{"compound": "beta-Si3N4 (0001) (clean surface)", "system": "surface Si atom (bonded to 3 N, and to Cl of the adsorbate; 0.3 Å below the adsorbate-free surface's top heavy atom; Si-N 1.70 to 1.76 Å, Si-adsorbate Cl 2.08 Å) beside intact adsorbed TaCl5, at a coverage of 0.67/nm²", "method": "PBEsol ΔSCF on r2SCAN+rVV10 geometries", "remark": "its lab check passed, but had no case like this; the surface is metastable, as it has a lower form; partly dissociated, with a bond stretched by over 18%", "Si 2p3/2 BE (vs. E_vac of the adsorbate-free surface, one-point calibration to experiment) [eV]": 107.90, "XPS chemical shift of Si 2p3/2 from the substrate component [eV]": 1.17}
{"compound": "Si(111) surface with each topmost Si atom capped by one CH3", "system": "surface Si atom (bonded to 3 Si, and to F of the adsorbate; 2.0 Å below the adsorbate-free surface's top heavy atom) beside reacted XeF2 (split into Xe (with no bond to the surface), CH3F (with CH3 from the slab, with no bond to the surface) and F (on Si)), at a coverage of 0.87/nm²", "method": "PBEsol ΔSCF on r2SCAN+rVV10 geometries", "remark": "its lab check passed, but had no case like this; other products may be lower", "Si 2p3/2 BE (vs. E_vac of the adsorbate-free surface, one-point calibration to experiment) [eV]": 104.25, "XPS chemical shift of Si 2p3/2 from the substrate component [eV]": 1.05}
{"compound": "H-terminated Si0.5Ge0.5(100)-(2×1) (one H per dimer atom)", "system": "surface Si atom (bonded to H, Si and Ge, and to O of the adsorbate; level with the adsorbate-free surface's top heavy atom) beside reacted tBuOH (split into C4H9O (on Si) and H (on Ge)), at a coverage of 0.82/nm²", "method": "r2SCAN ΔSCF on r2SCAN+rVV10 geometries", "remark": "one random arrangement of the alloy; other products may be lower", "Si 2p3/2 BE (vs. E_vac of the adsorbate-free surface, one-point calibration to experiment) [eV]": 104.86, "XPS chemical shift of Si 2p3/2 from the substrate component [eV]": 0.90, "ΔBE_initial(Si 2p3/2) vs. substrate peak [eV]": 0.29, "final-state term of ΔEB(Si 2p3/2) relative to the substrate peak [eV]": 0.61}
{"compound": "clean (10-10)-oriented GaN surface", "system": "Si atom (bonded to 3 H and N) of intact adsorbed SiH3(NiPr2), at a coverage of 1.01/nm²", "method": "PBEsol ΔSCF on r2SCAN+rVV10 geometries", "remark": "its lab check passed, but had no case like this; at best metastable, as a reacted form is lower", "Si 2p3/2 BE (vs. E_vac of the adsorbate-free surface, one-point calibration to experiment) [eV]": 106.53}
{"compound": "(0001)-oriented α-Al2O3 with its surface hydroxylated to 15.3 bridging OH per nm²", "system": "Si atom (in a molecule with no bond to the surface; bonded to 4 O) of intact adsorbed Si(OEt)4, at a coverage of 0.73/nm²", "method": "r2SCAN ΔSCF on r2SCAN+rVV10 geometries", "remark": "its lab check passed, but had no case like this", "Si 2p3/2 BE (vs. E_vac of the adsorbate-free surface, one-point calibration to experiment) [eV]": 107.05}
{"compound": "monoclinic HfO2(001) after fluorination, with 7.6 F atoms/nm² in bridge sites", "system": "Si atom (bonded to 4 H) of intact adsorbed SiH4, at a coverage of 0.95/nm²", "method": "PBEsol ΔSCF on r2SCAN+rVV10 geometries", "remark": "its lab check passed, but had no case like this; one of several forms of this termination; the surface is metastable, as it has a lower form", "Si 2p3/2 BE (vs. E_vac of the adsorbate-free surface, one-point calibration to experiment) [eV]": 106.73}
{"compound": "bare C54-TiSi2(001)", "system": "Si atom (bonded to H, and to 2 Si and 2 Ti of the surface) of intact adsorbed SiH3, coverage 0.64 per nm²", "method": "r2SCAN ΔSCF on r2SCAN+rVV10 geometries", "remark": "its lab check passed, but had no case like this; the thin slab distorts; the surface is metastable, as it has a lower form", "Si 2p3/2 BE (vs. EF, one-point calibration to experiment) [eV]": 100.02, "XPS chemical shift of Si 2p3/2 from the substrate component [eV]": 1.04, "ΔBE_initial(Si 2p3/2) vs. substrate peak [eV]": 0.62, "final-state term of ΔEB(Si 2p3/2) relative to the substrate peak [eV]": 0.42}
{"compound": "amorphous SiO2 bearing 2.1 trimethylsiloxy (OSiMe3) groups and 2.1 OH per nm²", "system": "surface Si atom (bonded to O and 2 C, and to O of the adsorbate; 1.8 Å below the adsorbate-free surface's top heavy atom) beside reacted O3 (turned into CH3O3 (with CH3 from the slab, on Si)), at a coverage of 0.69/nm²", "method": "HSE06 ΔSCF on r2SCAN+rVV10 geometries", "remark": "its lab check passed, but had no case like this; one small patch, and a learned potential made the glass; the surface is metastable, as it has a lower form; other products may be lower", "Si 2p3/2 BE (vs. E_vac of the adsorbate-free surface, one-point calibration to experiment) [eV]": 106.45, "XPS chemical shift of Si 2p3/2 from the substrate component [eV]": -1.97}